DFT results

| compound | symmetry | theory | remark | relative total energy (P4/nmm phase taken as zero) [meV per atom] |
|---|---|---|---|---|
| FeAlGe | Pnma | TPSS | doubtful: it includes the strain energy of another functional's geometry | 54.16 |